Calculated properties

AuNi$_2$ [I4/mmm, #139], spin-restricted / DFT-PBE / total energy relative to the FM-initialised calculation 29.44 meV per Ni atom
S$_2$V, nanosheet, biaxially strained in plane by +1.6% / DFT-PBEsol (remark: doubtful: a missing or small moment may come from starting with too little spin, or none) / work function 5.5 eV